Q: What does r2SCAN+rVV10//rev-vdW-DF2 give for beta′-MoO₃ (space group P2₁/c, #14) (remark: not checked against measurements)?
A: The heat of formation is -2.09 eV per atom.
Experimentally, MoO3 (Pnma) has a formation enthalpy of -757.38 kJ/mol.